## amorphous oxide of Ga and Zn in the atomic ratio 1:1, O atom (bonded to 2 Ga and 2 Zn; 3.32 Å from the defect) at an O vacancy holding two H (charge +2; as one H on metal and a hydroxyl; the missing O was bonded to 2 Ga and 1 Zn; nearest metals Ga at 1.5 Å, Zn at 2.4 Å, Ga at 2.5 Å, Zn at 3.1 Å and Zn at 3.3 Å)
DFT-r2SCAN results
remark: not checked against measurements; a learned potential made the glass; without the cell's charged background, about 0.2 eV higher per unit of positive charge; with the core hole its sign may differ
ΔEB(O 1s, initial state) with respect to the pristine-film O average: -0.56 eV
initial-state O 1s core-level binding energy shift relative to the same atom in the defect-free structure: -0.36 eV

## a-InGaZnO (In:Ga:Zn = 2:1:3), O atom (bonded to 2 In and 2 Zn; 3.49 Å from the defect) at an O vacancy (charge 0; the missing O was bonded to 2 In, 1 Ga and 1 Zn; nearest metals In at 2.3 Å, In at 2.4 Å, Zn at 2.5 Å, Ga at 3.0 Å and Zn at 3.2 Å)
DFT-r2SCAN results
remark: not checked against measurements; a learned potential made the glass; with the core hole its sign may differ
ΔEB(O 1s, initial state) with respect to the pristine-film O average: -0.37 eV
initial-state O 1s core-level binding energy shift relative to the same atom in the defect-free structure: 0.05 eV